* CdKAs (P4/nmm), (100) face, 6.8 Å thin film: TASK electron affinity 1.72 eV
* AlSCl (P3m1), free-standing 2D crystal, layer count 1: HSE06+D3 (remark: doubtful) electron affinity 4.01 eV
* MnAs2F12, neutral F vacancy (site 2 of 6) in a sheet, 45-atom cell: HISS (remark: doubtful) electron affinity 8.36 eV
* MgZrN2 (I41/amd), (101) surface, 8.0 Å film: DFT (LDA) electron affinity 3.04 eV
* AlGaSrSe₄ (P4/nbm), (100) face, 7.7 Å thin film: HISS electron affinity 3.27 eV
* Li₂CsSb (Pmmn), (100) face, 9.5 Å thin film: DFT (LDA) electron affinity 2.06 eV
* 4H-CdBr₂, free-standing 2D crystal, layer count 1: r2SCAN+D4 electron affinity 3.69 eV
* Bi₄Sc₂Ba₃ (C2/m), (010) face, 4.9 Å thin film: DFT (PBEsol) electron affinity 2.77 eV
* AlGa₄N₃P₂ (C2), (100) face, 7.7 Å thin film: hybrid DFT (HSE06) (remark: doubtful: the cells may differ in a second way, such as a distortion that only some of them made, so their differences needn't come from the stated change) electron affinity 4.49 eV
* Cu2CrS4, neutral Cr vacancy in a sheet, 28-atom cell: vdW-DF2 electron affinity 5.76 eV
* Rb2MgCl2I2 (I4/mmm), (100) surface, 12.7 Å film: HISS+SOC electron affinity 1.73 eV
* YbLiO₂, slab model of the (001) surface, thickness ~7 Å, Er replacing the outermost Yb atoms: DFT (r2SCAN) (remark: doubtful: the cell isn't fully relaxed; 4f levels left out) electron affinity 1.65 eV